{"formula": "V(SO₄)₂", "sg": "P1, triclinic", "xc": "r2SCAN+U", "density [g/cm³]": 2.87}
{"formula": "CaMg₃Pd", "sg": "Cmmm, orthorhombic", "xc": "DFT (r2SCAN)", "computed band gap [eV]": 0.00}